{"compound": "InGa3AsBi3", "space_group": "Amm2", "method": "r2SCAN meta-GGA", "arithmetic mean of the Voigt and Reuss shear moduli [GPa]": 22.07, "aggregate Young's modulus Y (VRH) [GPa]": 56.99, "Voigt-Reuss-Hill Poisson ratio ν_VRH": 0.291, "polycrystalline P-wave velocity [km/s]": 3.305, "vt (polycrystal) [km/s]": 1.795, "Debye characteristic temperature from elastic data [K]": 189.6}
{"compound": "La2OsRhSi4", "space_group": "Amm2", "method": "PET-OMAD-S (machine-learned potential)", "arithmetic mean of the Voigt and Reuss shear moduli [GPa]": 68.99, "aggregate Young's modulus Y (VRH) [GPa]": 173.4, "Voigt-Reuss-Hill Poisson ratio ν_VRH": 0.256, "polycrystalline P-wave velocity [km/s]": 5.238, "vt (polycrystal) [km/s]": 2.998, "Debye characteristic temperature from elastic data [K]": 375.1}
{"compound": "Hf3Ti3CN2", "space_group": "P31m", "method": "PET-OMat-S (machine-learned potential)", "remark": "doubtful: the cell is unstable against strain in DFT", "arithmetic mean of the Voigt and Reuss shear moduli [GPa]": 68.08, "aggregate Young's modulus Y (VRH) [GPa]": 177.5, "single-crystal elastic constant C11 [GPa]": 315.0, "single-crystal elastic constant C12 [GPa]": 69.90, "single-crystal elastic constant C13 [GPa]": 69.75, "single-crystal elastic constant C33 [GPa]": 305.0}
{"compound": "CO2", "space_group": "P42/mnm", "system": "at 4 GPa", "method": "SevenNet-0+D3(BJ) (machine-learned potential)", "arithmetic mean of the Voigt and Reuss shear moduli [GPa]": 10.27, "aggregate Young's modulus Y (VRH) [GPa]": 27.69, "single-crystal elastic constant C11 [GPa]": 39.91, "single-crystal elastic constant C12 [GPa]": 38.16, "single-crystal elastic constant C13 [GPa]": 15.25, "single-crystal elastic constant C33 [GPa]": 56.15, "expt.": "CO2 (solid, Pa-3) at ambient pressure: Young's modulus 13.12 GPa (80 K)"}
{"compound": "MgAu2Ga", "space_group": "Fm-3m", "method": "PET-OMat-S (machine-learned potential)", "arithmetic mean of the Voigt and Reuss shear moduli [GPa]": 9.38, "aggregate Young's modulus Y (VRH) [GPa]": 27.08, "single-crystal elastic constant C11 [GPa]": 83.47, "single-crystal elastic constant C12 [GPa]": 79.06, "single-crystal elastic constant C44 [GPa]": 21.80, "Voigt-Reuss-Hill Poisson ratio ν_VRH": 0.444}
{"compound": "Ba2AgB2O6", "space_group": "C2/m", "method": "SevenNet-l3i5 (machine-learned potential)", "arithmetic mean of the Voigt and Reuss shear moduli [GPa]": 17.84, "aggregate Young's modulus Y (VRH) [GPa]": 48.72, "Voigt-Reuss-Hill Poisson ratio ν_VRH": 0.365, "polycrystalline P-wave velocity [km/s]": 4.093, "vt (polycrystal) [km/s]": 1.885, "Debye characteristic temperature from elastic data [K]": 256.1}
{"compound": "TaCoGe", "space_group": "P4222", "method": "MACE-MPA-0 (machine-learned potential)", "arithmetic mean of the Voigt and Reuss shear moduli [GPa]": 52.58, "aggregate Young's modulus Y (VRH) [GPa]": 141.9, "ω_max(Γ) of the simulation cell [cm⁻¹]": 206.6, "configurational energy (F-43m ordering taken as zero) [meV/atom]": 248.9, "Voigt-Reuss-Hill Poisson ratio ν_VRH": 0.350, "polycrystalline P-wave velocity [km/s]": 4.604}
{"compound": "NpCl3", "space_group": "P63/m", "method": "r2SCAN meta-GGA", "arithmetic mean of the Voigt and Reuss shear moduli [GPa]": 21.20, "aggregate Young's modulus Y (VRH) [GPa]": 53.94, "single-crystal elastic constant C11 [GPa]": 56.52, "single-crystal elastic constant C12 [GPa]": 21.31, "single-crystal elastic constant C13 [GPa]": 33.51, "single-crystal elastic constant C33 [GPa]": 75.55}
{"compound": "PdCo2RhO6", "space_group": "R3", "system": "R3 order with 50% unlike pairs", "method": "CHGNet 0.3.0 (machine-learned potential)", "arithmetic mean of the Voigt and Reuss shear moduli [GPa]": 40.73, "aggregate Young's modulus Y (VRH) [GPa]": 111.3, "single-crystal elastic constant C11 [GPa]": 211.3, "single-crystal elastic constant C12 [GPa]": 127.4, "single-crystal elastic constant C13 [GPa]": 111.8, "single-crystal elastic constant C33 [GPa]": 152.9}
{"compound": "MgSb2O6", "space_group": "P-421m", "system": "on the lattice of MgBi2O6", "method": "r2SCAN meta-GGA", "arithmetic mean of the Voigt and Reuss shear moduli [GPa]": 66.12, "aggregate Young's modulus Y (VRH) [GPa]": 156.0, "single-crystal elastic constant C11 [GPa]": 132.0, "single-crystal elastic constant C12 [GPa]": 37.96, "single-crystal elastic constant C13 [GPa]": 51.84}
{"compound": "CrBr2", "space_group": "Cmc21", "method": "rVV10", "remark": "not the ground state", "arithmetic mean of the Voigt and Reuss shear moduli [GPa]": 10.05, "aggregate Young's modulus Y (VRH) [GPa]": 26.02, "maximum local spin moment [μ_B]": 3.641, "Voigt-Reuss-Hill Poisson ratio ν_VRH": 0.294}
{"compound": "TaCu2", "space_group": "Fmmm", "method": "MACE-MPA-0 (machine-learned potential)", "arithmetic mean of the Voigt and Reuss shear moduli [GPa]": 56.55, "aggregate Young's modulus Y (VRH) [GPa]": 150.9, "ω_max(Γ) of the simulation cell [cm⁻¹]": 195.2, "Voigt-Reuss-Hill Poisson ratio ν_VRH": 0.334, "polycrystalline P-wave velocity [km/s]": 4.324, "vt (polycrystal) [km/s]": 2.159}